A missing nitrogen atom paired with a substitutional zinc impurity at the aluminum site in wurtzite AlN (Q = -1, S = 1/2, point group ~Cs) was studied in PBEsol on HSE06 geometries, where its spin population summed over all Al atoms equals 0.62 electrons, its spin population summed over all N atoms equals 0.30 electrons and its spin population summed over all Zn atoms equals 0.08 electrons. Within PBEsol on HSE06 geometries, Mg on Al's site next to N on O's site in α-Al2O3 (R-3c) (charge -1, spin 1/2, about C1 symmetry) is found to have a spin population summed over all Al atoms of 0.01 electrons, a spin population summed over all Mg atoms of 0.02 electrons, a spin population summed over all N atoms of 0.78 electrons and a spin population summed over all O atoms of 0.19 electrons. Within DD-PBE0 on HSE06 geometries, hydrogen in an interstitial position paired with a substitutional aluminum impurity at the silicon site in zircon (ZrSiO4) (charge state +1, total spin 1/2, approximate point group C1) is found to have a spin population summed over all Al atoms of 0.00 electrons, a spin population summed over all H atoms of 0.00 electrons, a spin population summed over all O atoms of 1.03 electrons, a spin population summed over all Si atoms of 0.00 electrons and a spin population summed over all Zr atoms of -0.02 electrons.